Computed values

At the r2SCAN+rVV10 level, Rb$_2$TaNbN$_4$ (I$\bar{4}$) shows a net magnetic moment of 0.0 μB/atom.
At the r2SCAN+rVV10 level, Cd$_3$SnTe (R3m) shows a net magnetic moment of 0.0 μB/atom.
According to r2SCAN+rVV10, ThCl$_2$ (R$\bar{3}$m) has a net magnetic moment of 0.0 μB/atom.
According to r2SCAN+rVV10, Lu4PbC2Sb (P63/mmc) has a net magnetic moment of 0.0 μB/atom.
At the r²SCAN level, SrCd$_3$ (Cmcm) shows a net magnetic moment of 0.0 μB/atom.
According to optB86b-vdW, LiCaN (Pnma) has a net magnetic moment of 0.0 μB/atom.
At the r2SCAN+rVV10 level, PtPI (F-43m) shows a net magnetic moment of 0.0 μB/atom.
At the r2SCAN+rVV10 level, LiLaI2 (P-6m2) shows a net magnetic moment of 0.0 μB/atom.
At the r²SCAN level, AlRhO3 (R-3) shows a net magnetic moment of 0.0 μB/atom.
According to LDA, BaCaP (Pnma) has a net magnetic moment of 0.0 μB/atom.
At the r2SCAN+D4 level, Li$_2$ZrCl$_6$ (R$\bar{3}$) shows a net magnetic moment of 0.0 μB/atom.
According to r2SCAN+rVV10, K$_2$PtAs$_2$ (Cmmm) has a net magnetic moment of 0.0 μB/atom.